## HCl/GaN(10-10) (3.0 molecules nm⁻² adsorbed on the clean surface), 0.99 nm² supercell
r²SCAN+rVV10 results
pre-modification mean Bader charge of surface Ga that becomes bonded to 1 added Cl: 1.55 e
avg. Bader partial charge, surface Ga carrying 1 added Cl, after modification: 1.68 e
average initial length of the Ga–N back bonds left unbroken by the modification, for surface Ga atoms that bond to 1 added Cl: 1.867 Å
average backbond length to N after the modification for surface Ga bound to 1 of the added Cl (intact backbonds only): 1.940 Å

## AlN(10-10), with one F on each top Al and one H on each top N, after replacing 2.2 N per nm² by 3 F each, 0.93 nm² supercell
r²SCAN+rVV10 results
remark: a rebuilt layer, which a real surface needn't reach
mean net Bader charge before modification, lifted surface Al atoms bonded to 1 added F atoms: 2.53 e
mean Bader charge on the modified surface, lifted Al bonded to 1 added F: 2.60 e
avg. Al–N backbond length, pre-modification (only bonds left intact, raised surface Al with 1 added F attached): 1.893 Å
average length of the intact Al–N back bonds after surface modification (lifted surface Al bonded to 1 added F): 1.905 Å

## originally pristine α-quartz SiO2(0001) siloxane surface that has adsorbed 7.0 HF per square nanometer, 1.44 nm² supercell
r²SCAN+rVV10 results
remark: a rebuilt layer, which a real surface needn't reach
pre-modification mean Bader charge of surface O that becomes bonded to 1 added H: -1.67 e
avg. Bader partial charge, surface O carrying 1 added H, after modification: -1.48 e
average initial length of the O–Si back bonds left unbroken by the modification, for surface O atoms that bond to 1 added H: 1.607 Å
average backbond length to Si after the modification for surface O bound to 1 of the added H (intact backbonds only): 1.603 Å

## initially unpassivated aluminum (110) surface with chlorine adsorbed to an areal density of 1.1 atoms/nm², 0.90 nm² supercell
r²SCAN+rVV10 results
pre-modification mean Bader charge of surface Al that becomes bonded to 1 added Cl: -0.07 e
avg. Bader partial charge, surface Al carrying 1 added Cl, after modification: 0.80 e
average initial length of the Al–Al back bonds left unbroken by the modification, for surface Al atoms that bond to 1 added Cl: 2.790 Å
post-modification average Al–Al back-bond distance (unbroken bonds) at surface Al sites with 1 added Cl: 2.850 Å

## HBr-dosed m-HfO2(-111), initially clean, at an uptake of 1.5 HBr nm⁻², 1.31 nm² supercell
r²SCAN+rVV10 results
pre-modification mean Bader charge of surface Hf that becomes bonded to 1 added Br: 2.69 e
avg. Bader partial charge, surface Hf carrying 1 added Br, after modification: 2.67 e
average initial length of the Hf–O back bonds left unbroken by the modification, for surface Hf atoms that bond to 1 added Br: 2.098 Å
average backbond length to O after the modification for surface Hf bound to 1 of the added Br (intact backbonds only): 2.147 Å

## reconstructed, initially bare β-Ga2O3(010) surface with 0.7 HCl/nm² adsorbed, 1.37 nm² supercell
r²SCAN+rVV10 results
remark: a rebuilt layer, which a real surface needn't reach
pre-modification mean Bader charge of surface Ga that becomes bonded to 1 added Cl: 1.96 e
avg. Bader partial charge, surface Ga carrying 1 added Cl, after modification: 1.93 e
average initial length of the Ga–O back bonds left unbroken by the modification, for surface Ga atoms that bond to 1 added Cl: 1.934 Å
average backbond length to O after the modification for surface Ga bound to 1 of the added Cl (intact backbonds only): 1.934 Å

## initially bare wurtzite ZnO(10-10), after adsorbing 4.5 HF per nm², 1.34 nm² cell
r²SCAN+rVV10 results
remark: a rebuilt layer, which a real surface needn't reach
pre-modification mean Bader charge of surface O that becomes bonded to 1 added H: -1.24 e
avg. Bader partial charge, surface O carrying 1 added H, after modification: -1.27 e
average initial length of the O–Zn back bonds left unbroken by the modification, for surface O atoms that bond to 1 added H: 1.885 Å
average backbond length to Zn after the modification for surface O bound to 1 of the added H (intact backbonds only): 2.027 Å

## initially unpassivated copper (100) surface with hydrogen adsorbed to an areal density of 15.8 atoms/nm², 1.01 nm² supercell
r²SCAN+rVV10 results
remark: a rebuilt layer, which a real surface needn't reach
pre-modification mean Bader charge of surface Cu that becomes bonded to 3 added H: -0.02 e
avg. Bader partial charge, surface Cu carrying 3 added H, after modification: 0.29 e
average initial length of the Cu–Cu back bonds left unbroken by the modification, for surface Cu atoms that bond to 3 added H: 2.501 Å
post-modification average Cu–Cu back-bond distance (unbroken bonds) at surface Cu sites with 3 added H: 2.589 Å

## initially unpassivated ruthenium (0001) surface with chlorine adsorbed to an areal density of 15.9 atoms/nm², 0.76 nm² supercell
r²SCAN+rVV10 results
remark: a rebuilt layer, which a real surface needn't reach
pre-modification mean Bader charge of surface Ru that becomes bonded to 2 added Cl: -0.06 e
avg. Bader partial charge, surface Ru carrying 2 added Cl, after modification: 0.29 e
average initial length of the Ru–Ru back bonds left unbroken by the modification, for surface Ru atoms that bond to 2 added Cl: 2.654 Å
post-modification average Ru–Ru back-bond distance (unbroken bonds) at surface Ru sites with 2 added Cl: 2.650 Å

## Si(111), each top Si atom capped by one H, after adsorption of 10.4 H nm⁻², 1.15 nm² supercell
r²SCAN+rVV10 results
remark: a rebuilt layer, which a real surface needn't reach
pre-modification mean Bader charge of surface Si that becomes bonded to 1 added H: -0.01 e
avg. Bader partial charge, surface Si carrying 1 added H, after modification: 0.68 e
average initial length of the Si–Si back bonds left unbroken by the modification, for surface Si atoms that bond to 1 added H: 2.351 Å
post-modification average Si–Si back-bond distance (unbroken bonds) at surface Si sites with 1 added H: 2.343 Å

## initially bare rutile TiO2(110), after adsorbing 2.6 HCl per nm², 1.15 nm² cell
r²SCAN+rVV10 results
remark: sensitive to the slab's thickness
pre-modification mean Bader charge of surface Ti that becomes bonded to 1 added Cl: 2.33 e
avg. Bader partial charge, surface Ti carrying 1 added Cl, after modification: 2.32 e
average initial length of the Ti–O back bonds left unbroken by the modification, for surface Ti atoms that bond to 1 added Cl: 1.911 Å
average backbond length to O after the modification for surface Ti bound to 1 of the added Cl (intact backbonds only): 1.987 Å

## initially unpassivated gold (100) surface with bromine adsorbed to an areal density of 5.9 atoms/nm², 1.34 nm² supercell
r²SCAN+rVV10 results
pre-modification mean Bader charge of surface Au that becomes bonded to 1 added Br: -0.05 e
avg. Bader partial charge, surface Au carrying 1 added Br, after modification: 0.11 e
average initial length of the Au–Au back bonds left unbroken by the modification, for surface Au atoms that bond to 1 added Br: 2.891 Å
post-modification average Au–Au back-bond distance (unbroken bonds) at surface Au sites with 1 added Br: 2.896 Å

## HF/hydroxylated In2O3(111) (bixbyite, 2.3 HF per nm² adsorbed on a surface with 3.4 bridging OH per nm²), 1.78 nm² supercell
r²SCAN+rVV10 results
remark: a rebuilt layer, which a real surface needn't reach
pre-modification mean Bader charge of surface O that becomes bonded to 1 added H: -1.25 e
avg. Bader partial charge, surface O carrying 1 added H, after modification: -1.26 e
average initial length of the O–In back bonds left unbroken by the modification, for surface O atoms that bond to 1 added H: 2.167 Å
average backbond length to In after the modification for surface O bound to 1 of the added H (intact backbonds only): 2.233 Å

## initially bare amorphous InGaZnO4 surface after substitution of 2 Br for each of 0.9 O atoms per nm², 1.16 nm² supercell
r²SCAN+rVV10 results
remark: one patch of a glass that a learned potential made
pre-modification mean Bader charge of surface Zn that becomes bonded to 1 added Br: 1.29 e
avg. Bader partial charge, surface Zn carrying 1 added Br, after modification: 1.25 e
average initial length of the Zn–O back bonds left unbroken by the modification, for surface Zn atoms that bond to 1 added Br: 1.950 Å
average backbond length to O after the modification for surface Zn bound to 1 of the added Br (intact backbonds only): 1.954 Å

## O/TiN(100) with 5.6 O atoms nm⁻² adsorbed on the originally clean surface, 0.71 nm² supercell
r²SCAN+rVV10 results
remark: a rebuilt layer, which a real surface needn't reach
pre-modification mean Bader charge of surface Ti that becomes bonded to 2 added O: 1.84 e
avg. Bader partial charge, surface Ti carrying 2 added O, after modification: 2.14 e
average initial length of the Ti–N back bonds left unbroken by the modification, for surface Ti atoms that bond to 2 added O: 2.118 Å
average backbond length to N after the modification for surface Ti bound to 2 of the added O (intact backbonds only): 1.914 Å

## 4H-SiC(0001), with one H on each top Si atom, after adsorbing 6.1 HF per nm², 0.98 nm² supercell
r²SCAN+rVV10 results
remark: a rebuilt layer, which a real surface needn't reach; on the hexagonally stacked one of this polytype's two terraces
mean net Bader charge before modification, lifted surface Si atoms bonded to 3 added F atoms: 2.87 e
mean Bader charge on the modified surface, lifted Si bonded to 3 added F: 3.27 e
avg. Si–C backbond length, pre-modification (only bonds left intact, raised surface Si with 3 added F attached): 1.879 Å
average length of the intact Si–C back bonds after surface modification (lifted surface Si bonded to 3 added F): 1.847 Å

## initially unpassivated iridium (111) surface with sulfur adsorbed to an areal density of 1.3 atoms/nm², 0.76 nm² supercell
r²SCAN+rVV10 results
pre-modification mean Bader charge of surface Ir that becomes bonded to 1 added S: -0.07 e
avg. Bader partial charge, surface Ir carrying 1 added S, after modification: 0.04 e
average initial length of the Ir–Ir back bonds left unbroken by the modification, for surface Ir atoms that bond to 1 added S: 2.699 Å
post-modification average Ir–Ir back-bond distance (unbroken bonds) at surface Ir sites with 1 added S: 2.734 Å

## initially bare Ge(100), with buckled dimers (p(2×2)), after adsorbing 1.6 F per nm², 1.28 nm² cell
r²SCAN+rVV10 results
pre-modification mean Bader charge of surface Ge that becomes bonded to 1 added F: 0.07 e
avg. Bader partial charge, surface Ge carrying 1 added F, after modification: 0.67 e
average initial length of the Ge–Ge back bonds left unbroken by the modification, for surface Ge atoms that bond to 1 added F: 2.500 Å
post-modification average Ge–Ge back-bond distance (unbroken bonds) at surface Ge sites with 1 added F: 2.482 Å

## initially bare amorphous Al2O3 surface after substitution of 2 Cl for each of 7.2 O atoms per nm², 1.11 nm² supercell
r²SCAN+rVV10 results
remark: a rebuilt layer, which a real surface needn't reach; one patch of a glass that a learned potential made
pre-modification mean Bader charge of surface Al that becomes bonded to 2 added Cl: 2.57 e
avg. Bader partial charge, surface Al carrying 2 added Cl, after modification: 2.54 e
average initial length of the Al–O back bonds left unbroken by the modification, for surface Al atoms that bond to 2 added Cl: 1.809 Å
average backbond length to O after the modification for surface Al bound to 2 of the added Cl (intact backbonds only): 1.801 Å

## HCl-dosed β-Si3N4(0001) with 6.0 nm⁻² NH2 and 6.0 nm⁻² NH, at HCl coverage 5.3 nm⁻², 1.50 nm² supercell
r²SCAN+rVV10 results
mean net Bader charge before modification, lifted surface N atoms bonded to 2 added H atoms: -1.57 e
mean Bader charge on the modified surface, lifted N bonded to 2 added H: -1.13 e

## initially unpassivated molybdenum (110) surface with bromine adsorbed to an areal density of 1.2 atoms/nm², 0.84 nm² supercell
r²SCAN+rVV10 results
pre-modification mean Bader charge of surface Mo that becomes bonded to 1 added Br: -0.07 e
avg. Bader partial charge, surface Mo carrying 1 added Br, after modification: 0.09 e
average initial length of the Mo–Mo back bonds left unbroken by the modification, for surface Mo atoms that bond to 1 added Br: 2.695 Å
post-modification average Mo–Mo back-bond distance (unbroken bonds) at surface Mo sites with 1 added Br: 2.720 Å

## Si0.5Ge0.5(100)-(2×1):H surface (one H on each dimer atom) with 19.6 O per nm² then adsorbed, 1.23 nm² supercell
r²SCAN+rVV10 results
remark: a rebuilt layer, which a real surface needn't reach; one random arrangement of the alloy
mean net Bader charge before modification, lifted surface Si atoms bonded to 3 added O atoms: 0.91 e
mean Bader charge on the modified surface, lifted Si bonded to 3 added O: 3.22 e

## hydroxyl-covered MgO(111) with a starting bridging OH coverage of 13.1 nm⁻², after HF adsorption to 1.1 nm⁻², 0.92 nm² supercell
r²SCAN+rVV10 results
remark: a rebuilt layer, which a real surface needn't reach
pre-modification mean Bader charge of surface Mg that becomes bonded to 1 added F: 1.75 e
avg. Bader partial charge, surface Mg carrying 1 added F, after modification: 1.75 e
average initial length of the Mg–O back bonds left unbroken by the modification, for surface Mg atoms that bond to 1 added F: 2.068 Å
average backbond length to O after the modification for surface Mg bound to 1 of the added F (intact backbonds only): 2.051 Å

## initially bare NiSi(010) surface (Pnma, shortest axis b) at an adsorbed I coverage of 10.6 nm⁻², 1.13 nm² supercell
r²SCAN+rVV10 results
remark: a rebuilt layer, which a real surface needn't reach; the starting surface has a lower form
pre-modification mean Bader charge of surface Ni that becomes bonded to 1 added I: -0.41 e
avg. Bader partial charge, surface Ni carrying 1 added I, after modification: -0.44 e
average initial length of the Ni–Si back bonds left unbroken by the modification, for surface Ni atoms that bond to 1 added I: 2.296 Å
average backbond length to Si after the modification for surface Ni bound to 1 of the added I (intact backbonds only): 2.238 Å